formula	symmetry	theory	distance to the convex hull [meV/atom]	atomization energy per atom [eV per atom]	crystal density [g cm⁻³]	formation energy with SOC [eV per atom]
Br$_3$LaNPu	C2/m	r²SCAN+rVV10	16	4.91	6.39	-2.037